Q: What does HSE06 give for silicon at an interstitial site (Si_i) in sphalerite (ZnS) (most stable configuration on the diffusion path) (remark: a rival form or path lies close; not checked against measurements)?
A: The V_rel (q = 0) is 28.9 Å³.

Task: estimate the HSE06 result for a tin–zinc defect pair (SnSi–ZnSi) in Si (global-minimum configuration found for each charge state) (remark: the spin is unsure).
Answer: V_rel (q = 0) 13.0 Å³, dE_f/dε for biaxial strain in the (001) plane, tension positive, q = 0 -100 meV/%, lowest slope of formation energy vs. tensile strain among defect orientations, uniaxial stress along [110], charge 0 -104 meV/% and highest slope of formation energy vs. tensile strain among defect orientations, uniaxial stress along [110], charge 0 10 meV/%

Q: What does DD-r2SCAN give for Ca on Al's site next to Li on Al's site in wurtzite AlN in P63mc (in its lowest form at each charge) (remark: not checked against measurements)?
A: The relaxation volume for q = -2, E_F at the VBM is 15.2 Å³, the relaxation volume at charge -2, Fermi level at the bottom of the conduction band is 1.2 Å³, the linear strain dependence of the formation energy under in-plane biaxial tension on (001), defect charge -2, Fermi level pinned at the valence band edge is -639 meV/%, the strain derivative of the defect formation energy for uniaxial stress along [100] (tensile strain positive), charge state -2, E_F at the VBM, minimum over defect orientations is -229 meV/% and the strain coefficient of the formation energy (tension positive) for uniaxial loading along [100] with free lateral relaxation, most positive over orientations, charge -2, Fermi level at E_V is -224 meV/%.

Q: What does HSE06 give for a nitrogen–hydrogen defect pair (N_C–H_i) in 4H-SiC (global-minimum configuration found for each charge state) (remark: the pair may not be bound; not checked against measurements)?
A: The relaxation volume for q = +2, E_F at the VBM is -0.3 Å³, the relaxation volume at charge +2, Fermi level at the bottom of the conduction band is 0.4 Å³, the linear strain dependence of the formation energy under in-plane biaxial tension on (001), defect charge +2, Fermi level pinned at the valence band edge is -55 meV/%, the strain derivative of the defect formation energy for uniaxial stress along [100] (tensile strain positive), charge state +2, E_F at the VBM, minimum over defect orientations is -61 meV/% and the strain coefficient of the formation energy (tension positive) for uniaxial loading along [100] with free lateral relaxation, most positive over orientations, charge +2, Fermi level at E_V is 1 meV/%.

Task: estimate the HSEsol result for Al on Si's site next to interstitial H in ZrSiO4 in I41/amd (in its lowest form at each charge) (remark: not checked against measurements).
Answer: relaxation volume for q = +1, E_F at the VBM 5.7 Å³ and relaxation volume at charge +1, Fermi level at the bottom of the conduction band 9.8 Å³

Task: estimate the DD-r2SCAN result for an iron–vacancy defect pair (FeGa–VGa) in GaN (global-minimum configuration found for each charge state) (remark: the spin is unsure; not checked against measurements).
Answer: relaxation volume for q = -1, E_F at the VBM 3.6 Å³, relaxation volume at charge -1, Fermi level at the bottom of the conduction band -2.4 Å³, linear strain dependence of the formation energy under in-plane biaxial tension on (001), defect charge -1, Fermi level pinned at the valence band edge -37 meV/%, strain derivative of the defect formation energy for uniaxial stress along [100] (tensile strain positive), charge state -1, E_F at the VBM, minimum over defect orientations -17 meV/% and strain coefficient of the formation energy (tension positive) for uniaxial loading along [100] with free lateral relaxation, most positive over orientations, charge -1, Fermi level at E_V -9 meV/%

Q: What does DD-r2SCAN give for a germanium–carbon defect pair (Ge_C–C_i) in C in Fd-3m (global-minimum configuration found for each charge state)?
A: The relaxation volume for q = +1, E_F at the VBM is 21.1 Å³, the relaxation volume at charge +1, Fermi level at the bottom of the conduction band is 22.0 Å³, the minimum dE_f/dε over defect orientations for biaxial tensile strain in the (001) plane, q = +1, E_F at the VBM is -1270 meV/%, the max. slope of formation energy vs. (001) biaxial tensile strain across orientational variants of the defect, q = +1, E_F = VBM is -772 meV/%, the strain derivative of the defect formation energy for uniaxial stress along [110] (tensile strain positive), charge state +1, E_F at the VBM, minimum over defect orientations is -661 meV/% and the strain coefficient of the formation energy (tension positive) for uniaxial loading along [110] with free lateral relaxation, most positive over orientations, charge +1, Fermi level at E_V is -333 meV/%.

Q: What does HSE06 give for Be on Ga's site next to O on As's site in zinc-blende GaAs in F-43m (in its lowest form at each charge)?
A: The V_rel (q = 0) is -25.6 Å³, the dE_f/dε for biaxial strain in the (001) plane, tension positive, q = 0 is 132 meV/%, the lowest slope of formation energy vs. tensile strain among defect orientations, uniaxial stress along [110], charge 0 is 19 meV/% and the highest slope of formation energy vs. tensile strain among defect orientations, uniaxial stress along [110], charge 0 is 111 meV/%.

Task: estimate the r2SCAN result for calcium at an interstitial site (Ca_i) in rutile SnO2 (most stable configuration on the diffusion path) (remark: not checked against measurements).
Answer: relaxation volume for q = +2, E_F at the VBM 16.2 Å³ and relaxation volume at charge +2, Fermi level at the bottom of the conduction band 33.4 Å³

Q: What does HSE06 give for sulfur at an interstitial site (S_i) in theta-Al2O3 in C2/m (most stable configuration on the diffusion path) (remark: not checked against measurements)?
A: The V_rel (q = 0) is 16.0 Å³.

Task: estimate the DD-r2SCAN result for a magnesium–nitrogen defect pair (MgGa–NP) in GaP (global-minimum configuration found for each charge state) (remark: not checked against measurements).
Answer: relaxation volume for q = -1, E_F at the VBM -15.9 Å³, relaxation volume at charge -1, Fermi level at the bottom of the conduction band -13.0 Å³, linear strain dependence of the formation energy under in-plane biaxial tension on (001), defect charge -1, Fermi level pinned at the valence band edge 103 meV/%, strain derivative of the defect formation energy for uniaxial stress along [110] (tensile strain positive), charge state -1, E_F at the VBM, minimum over defect orientations 41 meV/% and strain coefficient of the formation energy (tension positive) for uniaxial loading along [110] with free lateral relaxation, most positive over orientations, charge -1, Fermi level at E_V 60 meV/%

Q: What does r2SCAN give for a phosphorus–silicon defect pair (PSi–SiHf) in HfSiO4 in I41/amd (global-minimum configuration found for each charge state) (remark: not checked against measurements)?
A: The relaxation volume for q = +1, E_F at the VBM is -12.3 Å³, the relaxation volume at charge +1, Fermi level at the bottom of the conduction band is -8.4 Å³, the linear strain dependence of the formation energy under in-plane biaxial tension on (001), defect charge +1, Fermi level pinned at the valence band edge is 392 meV/%, the strain derivative of the defect formation energy for uniaxial stress along [100] (tensile strain positive), charge state +1, E_F at the VBM, minimum over defect orientations is 158 meV/% and the strain coefficient of the formation energy (tension positive) for uniaxial loading along [100] with free lateral relaxation, most positive over orientations, charge +1, Fermi level at E_V is 214 meV/%.

Q: What does DD-r2SCAN give for a sulfur–tantalum defect pair (SO–TaHf) in m-HfO2 (global-minimum configuration found for each charge state) (remark: not checked against measurements)?
A: The V_rel (q = 0) is 1.7 Å³.

Q: What does HSE06 give for a gold dopant on a gallium site (AuGa) in CuAu-I ordered InGaAs2 (atomically ordered alloy, global-minimum geometry for each charge state q) (remark: the spin is unsure; not checked against measurements)?
A: The V_rel (q = 0) is 2.3 Å³, the dE_f/dε for biaxial strain in the (001) plane, tension positive, q = 0 is -129 meV/% and the strain coefficient of the formation energy under uniaxial tensile stress along [100] of the tetragonal cell, charge 0 is -63 meV/%.

Q: What does DD-r2SCAN give for Ca on Ga's site next to a vacancy of O in beta-Ga2O3 in C2/m (in its lowest form at each charge) (remark: not checked against measurements)?
A: The relaxation volume for q = -1, E_F at the VBM is 6.4 Å³, the relaxation volume at charge -1, Fermi level at the bottom of the conduction band is -0.8 Å³, the linear strain dependence of the formation energy under in-plane biaxial tension on (001), defect charge -1, Fermi level pinned at the valence band edge is -76 meV/% and the strain coefficient of the formation energy for uniaxial stress along [100], tension positive, charge state q = -1, E_F = VBM is -50 meV/%.

Q: What does HSE06 give for a palladium dopant on an indium site (PdIn) in InP (global-minimum configuration found for each charge state) (remark: the spin is unsure)?
A: The V_rel (q = 0) is -12.0 Å³, the dE_f/dε for biaxial strain in the (001) plane, tension positive, q = 0 is 48 meV/% and the strain derivative of the defect formation energy under uniaxial tension along [110], charge state 0 is 24 meV/%.